Within hybrid DFT (HSE06), NaKTeBr₆(112̄0) surface (P312, no. 149) (11.0 Å slab) is found to have a theoretical band gap of 1.8 eV.

Within DFT (r2SCAN), the P_As defect (site 1 of 6) in Ga₃In₅As₈ (Pmm2, no. 25) (1 out of 16) is found to have a lattice constant a of 4.189 Å, a lattice constant b of 8.381 Å, a lattice constant c of 11.88 Å, a mean distance from the doped site to its 4 nearest neighbours of 2.482 Å and a change in volume per atom of -0.462 %.

Au₂N₄TeSe (P1, no. 1) was studied in r²SCAN+D3(BJ), where its shear modulus (Hill average) equals 4.70 GPa, its Young's modulus (Hill average) equals 12.39 GPa, its energy of mixing from AuN2Te and AuN2Se in the P-1 structure equals 1.174 meV/atom and its Poisson's ratio (Hill average) equals 0.318.

Within DFT-PBEsol, the As_Ga (q = 0) defect (next to 3 P and 1 Sb) in Ga₄PAsSb₂ (R3m, no. 160) (32-atom supercell, elemental reference states) is found to have a formation energy of 1.6 eV.

Within DFT (r2SCAN), the V_Nb (q = 0) defect (14-fold site) in MnNb₈ (I4/mmm, no. 139) (supercell of 27 atoms, under manganese-rich conditions) is found to have a formation energy of 3.4 eV.

SrHN(110) surface (I4mm, no. 107) (7.9 Å slab) was studied in HISS (remark: doubtful: the cell's symmetry or starting geometry may have kept it from a lower structure), where its theoretical band gap equals 2.1 eV.

Experimentally, TiBaO3 (phase not stated) has an electron affinity of 3.82 eV (conduction band minimum relative to vacuum). TiBaO₃(001) surface (C2/m, no. 12) (12.1 Å slab) was studied in r²SCAN+D3(BJ)-ATM, where its electron affinity equals 2.5 eV.

Pd₄RhCa₅(110) surface (P4/mmm, no. 123) (9.9 Å slab) was studied in hybrid DFT (HSE06) (remark: doubtful: it includes the strain energy of another functional's geometry), where its surface energy equals 0.8 J/m².

Hf₂S₃(112̄0) surface (R3̄, no. 148) (6.1 Å slab) was studied in DFT-PBEsol, where its surface energy equals 1.0 J/m².

The V_Se (q = 0) defect (site 1 of 3) in a sheet of Zr₂Se₃Te (supercell of 36 atoms) was studied in hybrid DFT (HSE06), where its theoretical widest gap near the Fermi level equals 0.939 eV and its theoretical gap between filled and empty levels equals 0.000 eV.

Mg₂CdS₂Se (Cm, no. 8) was studied in hybrid DFT (HSE06), where its theoretical band gap equals 2.6 eV.

Within hybrid DFT (HSE06), Zn₂HgSTeSe (Cm, no. 8) (remark: doubtful: it includes the strain energy of another functional's geometry) is found to have an energy of mixing from HgZn2SSe2 and HgZn2STe2 in the P3m1 structure of 5.623 meV/atom.

AmI2 (P21/c) was studied in r²SCAN+SOC, where its largest spin moment on one atom equals 6.751 μB and its largest orbital moment on one atom, in size equals 0.028 μB.

Within DFT (r2SCAN), AuInSb₂(112̄0) surface (P3m1, no. 156) (4.3 Å slab) is found to have a mean distance to the nearest neighbour of 2.672 Å, a distance between the film's outermost nuclei of 3.457 Å and a shortest distance between two atoms of 2.625 Å.

The Ag_Au defect in Ga₂AuPt (P3̄m1, no. 164) (1 out of 9) was studied in r²SCAN+SOC, where its density of states within about 0.4 eV of the Fermi level equals 0.345 states/eV per atom.

Within DFT (r2SCAN), the v_Mo (q = 0) defect in MoWV₆ (Amm2, no. 38) (supercell of 32 atoms) is found to have a mean outward shift of the defect site's first shell of neighbours of -0.098 Å and a largest shift of a host atom of 0.140 Å.

Within DD-PBE0, TaCsAsPO₈ (Cm, no. 8) is found to have a theoretical band gap of 6.8 eV.

MnMoNbTa(110) surface (P4mm, no. 99) (6.6 Å slab) was studied in hybrid DFT (HSE06) (remark: doubtful: it includes the strain energy of another functional's geometry), where its surface energy equals 1.9 J/m².

Within N12, ZnCd₄Mg₃O₈ (Pmm2, no. 25) is found to have a theoretical widest gap near the Fermi level of 0.854 eV and a theoretical gap between filled and empty levels of 0.854 eV.

The Bi_Hf defect (3-fold site) in Hf₈C₄N (R3̄m, no. 166) (1 out of 16) was studied in SCAN+rVV10, where its density of states within about 0.4 eV of the Fermi level equals 0.394 states/eV per atom.

The S_O defect (next to 2 Sn and 2 Zn) in SnHfZn₄O₈ (P2/m, no. 10) (1 out of 16) was studied in DFT (r2SCAN), where its lattice constant a equals 5.278 Å, its lattice constant b equals 3.281 Å, its lattice constant c equals 9.817 Å, its mean distance from the doped site to its 4 nearest neighbours equals 2.352 Å and its change in volume per atom equals 4.464 %.

Within DFT-PBEsol, the N_O defect in RuSrTeO₆ (P312, no. 149) (1 out of 18) is found to have a substitution energy of 3.0 eV.

Within optB88-vdW, a neutral C interstitial in Ta2Nb4C3N3 (P-3m1) (48-atom cell) is found to have a density of states within about 0.4 eV of the Fermi level of 0.317 states/eV per atom.

Experimentally, AlMn (τ, P4/mmm) has an ordered moment of 1.94 μB (for Mn). Within hybrid DFT (HSE06), AlMn (Pm3̄m, no. 221) is found to have a density of states within about 0.4 eV of the Fermi level of 0.332 states/eV per atom, a spin polarisation near the Fermi level of -58.36 % and a largest spin moment on one atom of 3.935 μB.

The Fe_Al (q = 0) defect in AlGaFe₂ (Fm3̄m, no. 225) (supercell of 32 atoms) was studied in hybrid DFT (HSE06) (remark: doubtful: the cells may be in different spin or electronic states, so their differences needn't come from the stated change), where its density of states within about 0.4 eV of the Fermi level equals 0.294 states/eV per atom, its spin polarisation near the Fermi level equals -27.41 %, its net spin moment of the cell equals 40.88 μB and its largest spin moment on one atom equals 3.161 μB.

GaInCu₂Se₂Te₂(100) surface (C2, no. 5) (8.8 Å slab) was studied in hybrid DFT (HSE06), where its ionization energy equals 5.1 eV.

Within MS-B86bl, Ga substituting for Ag in Ag2CO3 (P21/m) (1 in 12) (remark: doubtful: it includes the strain energy of another functional's geometry) is found to have a substitution energy of -1.4 eV.

Within r²SCAN+D3(BJ)-ATM, the V_Zr (q = 0) defect in Nb₅Zr₂C₃ (R3̄m, no. 166) (supercell of 40 atoms) is found to have a density of states within about 0.4 eV of the Fermi level of 0.680 states/eV per atom.

The (11-20) surface of TaMoN (R3m) (5.9 Å film) was studied in hybrid DFT (HSE06), where its theoretical band gap equals 0.0 eV.

MgRbH₂F (P4/mmm, no. 123) was studied in DFT (r2SCAN), where its lattice constant a equals 4.077 Å and its lattice constant c equals 4.098 Å.

Within DFT-PBEsol, Co7Ni (Immm) is found to have a volume of 10 Å³ per atom.

The V_Cu (q = 0) defect in CuAuK₄As₂ (C2/m, no. 12) (32-atom supercell, elemental reference states) was studied in DFT-PBEsol, where its formation energy equals 0.9 eV.